Calculated properties

CaNi₂Fe(PO₄)₃ (#74)
functional: r²SCAN+U
net spin moment: 0.00 Bohr magnetons per atom

Ni₂HfGa(110) surface (#225)
functional: RPBE
remark: on (110), with the saddle 0.17 eV below the gas
RPBE activation energy for NH₃ dissociation from the gas phase: 0.00 eV

BaHf(BO₃)₂ (#167), oxygen vacancy defect
functional: r²SCAN, against HSE06's band edges
donor level below the CBM: 3.05 eV
acceptor level above the VBM: 5.40 eV
deepest defect level measured from the nearest band edge: 3.05 eV

Pd₈Al (#139)
functional: r2SCAN
elastic shear modulus: 48 GPa
elastic modulus: 133 GPa

In2GeTe (I-42d)
functional: HSEsol
net spin moment: 0.00 Bohr magnetons per atom

PrBi₂O₄Br (#123)
functional: HSE06
remark: 4f moments left out
net spin moment: 0.00 Bohr magnetons per atom

Sc₅Ru₆Sn (#65)
functional: r2SCAN
E_surf for the lowest-energy termination of the most easily formed face: 1.41 J/m^2

Ba(ClO₃)₂ (#43)
functional: HSE06 with spin-orbit coupling where it matters, over all directions
average electron effective mass: 4.54 m0

1T-TiSeS
functional: r²SCAN+D4
theoretical electronic band gap: 0.00 eV

ZrSn₂(131) surface (#70)
functional: r2SCAN
meta-GGA (r2SCAN) adsorption energy for *O: -1.533 eV

K₂HfTe₃ (#11)
functional: r²SCAN+rVV10
mass per unit volume: 5.16 g/cc
energy relative to the most stable decomposition products: -26 meV per atom
atomization energy per atom: 3.84 eV/atom

L21 Co₂VSi(111) surface
functional: r2SCAN
vacuum work function: 4.84 eV

LaPd₂Pt₃ (#191)
functional: LDA
volume per atom: 17.7 Å^3/atom

Mn₂₄Al₅ (#217)
functional: r2SCAN
maximum atomic magnetic moment μ_max: 3.40 μB
saturation magnetization: 0.00 T
absolute spin polarisation at the Fermi level: 0.00 %

B3 MgS, atoms: as cut
functional: G₀W₀@r²SCAN
theoretical Eg^QP (G₀W₀): 5.59 eV

CaCdW₂O₈ (#82)
functional: r2SCAN
mass per unit volume: 7.05 g/cc
energy relative to the most stable decomposition products: 15 meV per atom
atomization energy per atom: 5.95 eV/atom

zircon-type ZrSiO₄
functional: r2SCAN
(∂Eg/∂T)_V at T ≈ 300 K (fixed cell, r²SCAN phonons): -0.543 meV/K

n = 3 Ruddlesden–Popper Sr₄Ti₃O₁₀
functional: r2SCAN
net spin moment: 0.00 Bohr magnetons per atom

Ga₄TiO₈ (#12), neutral oxygen vacancy defect, O-rich
functional: r2SCAN
formation energy: 4.20 eV

Na₅GaGe₂ (#11)
functional: HSE06
theoretical minimum direct energy gap: 0.99 eV

Ag2CuAsSe4 (I-4), (102) surface
functional: r2SCAN
surface energy per unit area: 0.31 J/m^2

Bi(TeO₃)I (#14)
functional: HSE06+D3
E_form: -0.99 eV/atom

La15Ni8O32 (Cm)
functional: r²SCAN+U
remark: the magnetic order is undecided
maximum atomic magnetic moment μ_max: 1.50 μB
saturation magnetization: 0.20 T
absolute spin polarisation at the Fermi level: 100 %
E(lowest non-FM order) − E(FM): 0.0 meV per magnetic atom

CaGa2O4 (Fd-3m)
functional: r²SCAN+rVV10
mass per unit volume: 4.97 g/cc
atomization energy per atom: 5.23 eV/atom

NiSi₃P₄ (#121)
functional: r²SCAN+rVV10
E_form: -0.29 eV/atom

La₂Pd₂Pb(221) surface (#127)
functional: r2SCAN
surface energy per unit area: 0.98 J/m^2

HfTaAlC (#186)
functional: r2SCAN
net spin moment: 0.00 Bohr magnetons per atom

Ba₂B₁₀O₁₇ (#2)
functional: HSE06
theoretical electronic band gap: 7.63 eV

CrSb₂S₄Br (#12)
functional: r2SCAN
mass per unit volume: 4.36 g/cc
energy relative to the most stable decomposition products: 29 meV per atom
atomization energy per atom: 3.31 eV/atom

Ba6Sc2Al4O15 (Cc)
functional: r²SCAN, of the electrons alone, at long wavelengths
birefringence magnitude: 0.010
optical index n: 1.930

LiNdTiO₄(101) surface (#129)
functional: r2SCAN
surface energy per unit area: 1.10 J/m^2

CaNiGe₃(112) surface (#107), slab: large
functional: RPBE
RPBE-calculated carbon adsorption energy ΔE_C*: 3.40 eV